First-principles data

Formula & Case & Method & CBM depth below vacuum [eV] \\
\hline
MoO2 & 2D form & rSCAN & 5.9 \\